{"formula": "Mg7 O16 V8 Zn1", "sg": "#2", "xc": "HSE06", "computed band gap E_g [eV]": 2.8}
{"formula": "Au6CdZn3", "sg": "P21/m", "xc": "r2SCAN", "bulk modulus K [GPa]": 128}
{"formula": "CaY3", "sg": "P-6m2", "xc": "r2SCAN", "V/N [Å³ per atom]": 35}
{"formula": "BaPt2SnSb", "sg": "P21/m", "xc": "r2SCAN", "ρ [g/cm³]": 10.53, "ΔE vs. competing phases [meV atom⁻¹]": 3, "E_coh per atom [eV/atom]": 4.72, "total DOS at the Fermi energy [per eV per atom]": 0.46}